Simulation summary

compound; case; theory; remark; result
O(2×1)/Mo(110) with threefold-hollow adsorption at θ_O = 0.5; "F atom (bonded to Mo; F-Mo 1.84 Å; one of 2 alike) of intact adsorbed MoF6, 0.89 nm⁻² coverage"; PBEsol ΔSCF on r²SCAN+rVV10 geometries; "not checked against measurements; partly dissociated, with a bond stretched by over 18%; at best metastable, as a reacted form is lower; a bond of the surface opens"; F 1s BE shift (after adding the work function of the surface without adsorbates, reference: F attached to Mo in MoF6 vapor) -4.04 eV
methylated amorphous SiO2 (a model of SiOCH), with 2.8 Si-CH3 and 1.4 OH per nm²; "reaction O-H* + MoCl5 → O-MoCl4* + HCl at a full inhibitor layer of bis(dimethylamino)dimethylsilane (bound by SiMe2(NMe2)2 + H* → SiC4H12N* + C2H7N; 0.7 per nm²), 1.45 nm² cell, gas at 10 Pa"; transition-state theory on HSE06-D3(BJ)//r²SCAN+rVV10; "not checked against measurements; its electronic state is in doubt; one patch of a glass that a learned potential made; the adsorbed precursor is ionized, so this holds only at about one per cell; the slab may have a lower form; with estimated vibrations"; "log10 of the net turnover frequency in s⁻¹ at 250 °C, neglecting competing reactions -16.6; log10 of the net turnover frequency in s⁻¹ at 400 °C, neglecting competing reactions -13.2; log10 of the net turnover frequency in s⁻¹ at 550 °C, neglecting competing reactions -10.9"
oxygen interstitial (O_i) in low-density amorphous InGaZnO4, density 4.75 g/cc; site with a peroxo group for q = 0, binding Ga (1.91 Å) and Zn (2.03 Å) through one O, Ga (1.89 Å) and Zn (2.20 Å) through the other; HSE06 (relaxed in HSE06); "a learned potential made the glass; not checked against measurements, and a related check on crystals missed; one site in one model; a lower form of another sort isn't counted"; effective U of the defect -0.91 eV
hcp Ru bicrystal boundary of symmetric tilt type, GB plane (20-21), tilt axis [1-210]; -; PBEsol + Landauer transport; the same calculation in r2SCAN missed its lab check; "Sharvin-corrected specific resistance 0.472 fΩ m²; mean electron reflection probability 41.4 %; areal Landauer conductance 0.8764 ×10¹⁵ S/m²"
amorphous Al2O3 with 7.2 OH per nm²; "reaction [C5H7O2]* + MoCl5 → Cl* + [C5H7O2]MoCl4* at a full inhibitor layer of acetylacetone (enol) (bound by Hacac + OH* → C5H7O2* + H2O; 3.6 per nm²), less one molecule per cell,, 1.11 nm² cell"; HSE06-D3(BJ)//r²SCAN+rVV10; "not checked against measurements; one patch of a glass that a learned potential made; the slab has a lower form"; ΔE_rxn (separated reactants → adsorbed products) -0.04 eV
biaxially strained (+1.5%) clean Si(001)-(2×1); "reaction SiHCl3(g) → SiHCl2* + Cl* (dissociative adsorption; the two halves go to the two atoms of one dimer) at whichever two nearby dimer atoms give the lowest path (bare Si and bare Si), 2.44 nm² slab cell"; HSE06-D3(BJ)//r²SCAN+rVV10; not checked against measurements; "adsorption energy before reaction (negative if bound) -0.52 eV; reaction energy ΔE, separated reactants → product -2.66 eV"
m-HfO2 (110) slab in vacuum (P21/c, 8 cation layers); p(2×1) cell, clean slab; LDA on r²SCAN+rVV10 geometries; not checked against measurements; "surface formation energy (mean of both faces) 1.7 J m⁻²; energy difference E − Em (m: bulk monoclinic P21/c phase) 508.1 meV per cation; magnitude of the vacuum-level step across the film 0.00 eV"
pristine iridium (111) substrate; "W atom (in Cl3OW; bonded to O and 3 Cl, and to 2 Ir of the surface) of reacted WOCl4 (split into Cl3OW (on Ir) and Cl (on Ir)), 0.98 nm⁻² coverage"; r²SCAN on r²SCAN+rVV10 geometries; other products may be lower; "Bader charge on W in the ground state 2.04 e; final-state partial charge on W from Bader analysis, including the charge of the core hole 1.58 e; gain in QTAIM electron population of the adsorbate due to the core hole (exaggerates the charge transfer) 1.21"
elementary step MoBr4* + SiCl3* → MoBr3* + SiBrCl3* on Si-terminated tetragonal MoSi2(112); -; harmonic transition-state theory on rev-vdW-DF2; "this method missed its lab check on barriers; close to its periodic image, so may depend on the cell's size; further bonds break past the saddle"; "log10 of the forward rate coefficient in s⁻¹ per surface site at 200 °C, for unit coverages of the reactants -2.8; log10 of the forward rate coefficient in s⁻¹ per surface site at 300 °C, for unit coverages of the reactants -0.1; log10 of the forward rate coefficient in s⁻¹ per surface site at 400 °C, for unit coverages of the reactants 1.7; log10 of the reverse rate coefficient in s⁻¹ per surface site at 300 °C, for unit coverages of the reacting species -4.3"